Calculated properties

(001) GaO4V surface [C2/m, no. 12], 18.6 Å thick layer / HSE06 / mean distance to the nearest neighbour 1.760 Å / distance between the film's outermost nuclei 17.10 Å / shortest distance between two atoms 1.620 Å
BaF6KV [P3m1, no. 156], v_{F}^{0} (site 2 of 2), 27 atoms per supercell / PBE0 / calculated gap between filled and empty levels 1.144 eV / net spin moment of the cell 7 μB / largest spin moment on one atom 2.249 μB
wolframite-type O4ScTa [P2/c, no. 13], Pd_{Sc}, substitution level 1/4 / r2SCAN / net spin moment of the cell 1 μB / largest spin moment on one atom 0.640 μB
TeTi2 [I4/mmm, no. 139], Hf_{Ti}, substitution level 1/18 / HSE06 / density of states within about 0.4 eV of the Fermi level 0.544 states/eV per atom
(100) As3In4P surface [Pmn2_1, no. 31], 8.5 Å thick layer / PBEsol / ionization potential 5.0 eV
Ba2CuPtZn6 [R-3m, no. 166], Cd_{Zn}, substitution level 1/18 / r2SCAN / substitution energy 0.1 eV
Gd2O5Zr [Cmcm, no. 63] / rigid-ion Morse (force field) / volume 16 Å³/atom
MoNbTaW [Cmm2, no. 35], Ta_{W}^{0}, 36-atom supercell, elemental reference states / r2SCAN+SOC / formation energy 0.0 eV
Mn3Ge [I4/mmm], neutral Ge vacancy, 32-atom cell / optPBE-vdW / density of states within about 0.4 eV of the Fermi level 0.852 states/eV per atom / spin polarisation near the Fermi level -38.79 % / net spin moment of the cell 10.29 μB / largest spin moment on one atom 2.674 μB
WPt4Cu3 [C2/m], neutral Cu-on-Pt antisite, 32-atom cell / rev-vdW-DF2 / density of states within about 0.4 eV of the Fermi level 0.552 states/eV per atom
K2MgSe4Zr [P2/m, no. 10] / PBEsol / volume 26 Å³/atom
Mg4S10SeTe [P-1, no. 2] / PBEsol (remark: doubtful: the cell and its end members may not have kept one structure) / energy of mixing from Mg2TeS5 and Mg2SeS5 in the C2/c structure -1.135 meV/atom
AgNiPt2, (11-20) slab, ≈8 Å thick, Ag → Cu substitution at the outermost Ag sites / HSE06 / calculated band gap 0.0 eV
Ba2CuF6 [Cmce] / HSE06 / largest spin moment on one atom 0.806 μB
SrCu$_2$O$_2$ [I4$_1$/amd], substitutional B on the Cu site, 25% B doping / r2SCAN (remark: doubtful: the cell's symmetry or starting geometry may have kept it from a lower structure) / mean distance from the doped site to its 2 nearest neighbours 1.261 Å / change in volume per atom 2.864 %
Ir3RuSi2 [Pmc2_1, no. 26], Au_{Ir} (next to 6 Ir, 2 Ru and 5 Si), substitution level 1/12 / r2SCAN+rVV10 / density of states within about 0.4 eV of the Fermi level 0.465 states/eV per atom
Ga5InS2Te4 [Cm, no. 8], I_{Te} (site 3 of 4), x_I = 25% / r2SCAN+D3(BJ) / lattice constant a 18.06 Å / lattice constant b 3.959 Å / lattice constant c 10.28 Å / mean distance from the doped site to its 3 nearest neighbours 2.967 Å / change in volume per atom 1.361 %
(010) Ge3SSeTe surface [Cm, no. 8], 7.9 Å thick layer / PBEsol / ionization potential 4.8 eV
AuMg4Sn [R-3m, no. 166], O_{i}^{0}, 24 atoms per supercell / AM05 / density of states within about 0.4 eV of the Fermi level 0.378 states/eV per atom
Li2BaSrBi2 [P-3m1] / r2SCAN / formation energy -1.0 eV/atom
MnZrO3 [R3c], neutral Zr-on-Mn antisite, 40-atom cell / PBEsol / net spin moment of the cell 3 μB / largest spin moment on one atom 4.262 μB
La3CoAl3Si2, (10-10) film, about 12 Å thick (on the ordered crystal's own axes), with Lu for the outermost La / rMS-RPBEl / density of states within about 0.2 eV of the Fermi level 0.503 states/eV per atom
Bi3S3Se [P2_1/m, no. 11], P_{Se}, substitution level 1/4 / PBEsol / density of states within about 0.4 eV of the Fermi level 0.290 states/eV per atom
(101) CoCu2Sc3 surface [P4/mmm, no. 123], 9.0 Å thick layer / r2SCAN / magnetic moment 0.0 μB/atom